First-principles data

We ran HISS on substitutional N at the O site in amorphous InGaZnO$_4$ quenched at 3 K/ps (O site, original bond lengths Ga–O 1.85 Å, Zn–O 1.97 and 2.14 Å, In–O 2.21 Å, E$_F$ at the CBM, referenced to ½N$_2$ and ½O$_2$) (remark: a learned potential made the glass; not checked against measurements, and a related check on crystals missed; one site in one model) and found that its ΔE$_f$ (charge -1) is 3.56 eV.
When the reaction Ru(cyclo[C(CH(CH3)2)CHCHC(CH2)CHCH])(chd)* → Ru(chd)* + cyclo[C(CH(CH3)2)CHCHC(CH2)CHCH]* on Ru(0001) (chd: 1,3-cyclohexadiene) is calculated with harmonic transition-state theory on r2SCAN+rVV10//rev-vdW-DF2 (remark: the same calculation in rev-vdW-DF2 missed its lab check on barriers), the log10 k$_{fwd}$ (s⁻¹) at 200 °C is 3.2, the log10 k$_{fwd}$ (s⁻¹) at 300 °C is 4.9, the log10 k$_{fwd}$ (s⁻¹) at 400 °C is 6.1 and the log10 k$_b$ (s⁻¹ per site, unit coverages) at 300 °C is 2.2.
When the layered hexagonal polymorph of AlN (kept unbuckled) with indium on 8.33% of all metal sites and every other basal plane left dopant-free (σ = 0, Al$_{44}$In$_4$N$_{48}$ supercell) is calculated with DFT-LDA (remark: not checked against measurements), the total energy difference with respect to the wurtzite phase is 248.0 meV per formula unit.
We ran PBE0-D3(BJ)//ωB97X-D3(BJ) on cleavage of the RuOI–I bond in gas-phase RuOI$_2$ (remark: not checked against measurements; a ground state's spin is unsure) and found that its 0 K bond dissociation energy is 2.42 eV.
When dissociative ionization of gas-phase WOI by electron impact to give WO⁺ + I + 2e⁻ is calculated with PBE0-D3(BJ)//ωB97X-D3(BJ) (remark: not checked against measurements), the thermochemical onset at 0 K is 11.10 eV.
We ran scalar-relativistic r2SCAN on a neutral Mn atom interacting with a neutral Cd atom in vacuum (lowest state identified, negative values mean the cadmium end is negative) and found that its dipole at 0.7 Å internuclear separation is 0.44 D, its dipole at 0.8 Å internuclear separation is 0.74 D, its dipole at 0.9 Å internuclear separation is 0.85 D, its dipole at 1 Å internuclear separation is 0.66 D, its dipole at 1.1 Å internuclear separation is -2.70 D and its dipole at 1.2 Å internuclear separation is -0.57 D.
When the reaction of H$_2$O$_2$ with SiH$_2$(SiH$_3$)$_2$ in water to give H$_2$O and SiH(OH)(SiH$_3$)$_2$ (1 M undissociated species in pure water, implicit solvent only) is calculated with ωB97M-V/SMD//B3LYP-D4 (remark: checked against only a few measurements), the Gibbs free energy of reaction at 25 °C is -398.8 kJ/mol and the Δ$_r$E (electronic) is -415.7 kJ/mol.
We ran rev-vdW-DF2//r2SCAN+rVV10 on the etch step (*N)2(*NH)Si(OH) + HCl(g) → (*N)(*NH)SiCl(OH) + *NH (HCl breaking the Si-N back bond (to *N)) on β-Si$_3$N$_4$(0001) with OH and NH coverages of 6.0 and 6.0 nm⁻² (1.50 nm² slab model) (remark: r2SCAN+rVV10 missed its lab check on barriers; the surface is metastable, as it has a lower form) and found that its activation barrier relative to the adsorbed reactants is 2.91 eV, its relative TS energy (separated reactants = 0) is 2.58 eV and its ΔE‡_rev (from an intermediate) is 2.38 eV.
When gaseous CrI2 (name: chromium diiodide) is calculated with B2GP-PLYP-D3(BJ)//ωB97X-D3(BJ) (remark: not checked against measurements; probably a little low, as the bonds to iodine come out too short), the electron affinity at the fixed neutral geometry is 2.70 eV and the vertical detachment energy of the anion is 3.07 eV.
When the gas-phase dissociative electron attachment e⁻ + SnMe(OMe)2 → Sn(OMe)2 + CH3⁻ is calculated with B2GP-PLYP-D3(BJ)//ωB97X-D3(BJ) (remark: not checked against measurements), the thermochemical onset at 0 K is 0.70 eV.
When a neutral Cl atom interacting with a neutral Te atom in vacuum (lowest-lying state found, classical elastic scattering, repulsive part of the interaction, Te initially at rest, vs. Cl lab kinetic energy) is calculated with scalar-relativistic r2SCAN (remark: not checked against measurements), the nuclear stopping cross section at 128 eV is 200 eV Å², the nuclear stopping cross section at 383 eV is 356 eV Å², the nuclear stopping cross section at 1278 eV is 602 eV Å² and the nuclear stopping cross section at 3833 eV is 870 eV Å².
When the reaction MoCp2H2 → C10H11Mo* + H* (by C-H scission; MoCp2H2 = bis(cyclopentadienyl)dihydridomolybdenum) at a full inhibitor layer of bis(dimethylamino)dimethylsilane (bound by SiMe2(NMe2)2 → SiC4H12N* + C2H6N*; 1.3 per nm²) on W(110) (clean surface) (surface cell area 1.48 nm², p = 10 Pa) is calculated with transition-state theory on optB88-vdW//r2SCAN+rVV10 (remark: not checked against measurements; an unconfirmed saddle; other bonds change too; the inhibitors move aside, over an unknown barrier; the top may be a constrained point on the way into the layer; with estimated vibrations), the Arrhenius activation energy for reaction from the adsorbed state (250 °C) is 1.09 eV, the log k (base 10, k in s⁻¹) for the surface reaction from the adsorbed state at 250 °C is 1.5, the log10 of the backward rate constant (s⁻¹) at 250 °C is 4.4 and the log10 of the fraction of impinging molecules that react at 250 °C is -8.8.